DFT results

## gas-phase reaction Ru(acac)2(CO)2 + C6H5OH → Ru(OC6H5)(acac)(CO)2 + Hacac, second reactant: a molecular model of a phenolic hydroxyl; surface modeled: an oxidised carbon mask, or a resist; Hacac: acetylacetone (enol), acac: acetylacetonate
ωB97X-D3(BJ) results
bond length r(Ru–O) (reactant 1, reacting bond): 2.05 Å
MBO(Ru–O) for the reacting bond in the first reactant: 0.96
Ru Hirshfeld charge (first reactant): 0.45 e
reacting H-O bond distance in reactant 2: 0.96 Å
Mayer's bond order for the reacting hydrogen-oxygen bond in the second-listed reactant: 0.96